DFT results

Q: What does r2SCAN give for BaZnGa (space group C2/m)?
A: The elastic constant (C44) is 7.2 GPa, the elastic constant (C55) is 21.3 GPa, the elastic constant (C66) is 30.5 GPa, the elastic constant (C15) is -14.1 GPa, the elastic constant (C25) is 8.6 GPa and the elastic constant (C35) is -1.0 GPa.

Q: What does r2SCAN give for LaTaO4 (space group C2/c)?
A: The electrons per atom (filled shells, O 2p) is 4.8 and the band centre from the valence band top (filled shells, O 2p) is -1.95 eV.

Task: estimate the r²SCAN+rVV10 result for Gd2Y2CBr5 (space group C2/m).
Answer: volume 26.1 Å³ per atom

Task: estimate the r2SCAN result for Ca3Pd3Sn (space group Cmcm).
Answer: electrons per atom (filled shells, Pd 4d) 9.6, band centre from the Fermi level (filled shells, Pd 4d) -3.03 eV, electrons per atom (filled shells, Sn 5s) 1.6, band centre from the Fermi level (filled shells, Sn 5s) -7.56 eV, electrons per atom (filled shells, Sn 5p) 3.4 and band centre from the Fermi level (filled shells, Sn 5p) -2.64 eV

Task: estimate the r²SCAN+rVV10 result for CuAsCl (space group R-3m).
Answer: hole mass (in the ab plane) 2.9 m_e and hole mass (along c) 0.44 m_e

Q: What does r²SCAN+rVV10 give for CsUSeS (space group R3m)?
A: The nearest neighbours (U–S) is 2.85 Å, the nearest neighbours (U–Se) is 2.95 Å and the nearest neighbours (Cs–S) is 3.48 Å.

Task: estimate the r²SCAN shifted to the HSE06 gap result for Tl2TcF6 (space group P-3m1).
Answer: onset of direct absorption at 1 per μm 4.35 eV, theoretical onset above band gap 0.09 eV, onset of direct absorption at 10 per μm 5.93 eV, direct absorption at 589 nm 0.00 per μm and efficiency of an ideal solar cell 0.5 μm thick by direct absorption 0.0 %

Task: estimate the r2SCAN result for Y2Cu5Zn5 (space group Pmmm).
Answer: states at the Fermi level per eV per atom of its element (Y 4d) 1.24, states at the Fermi level per eV per atom of its element (Cu 3d) 0.11 and states at the Fermi level per eV per atom of its element (Zn 3d) 0.013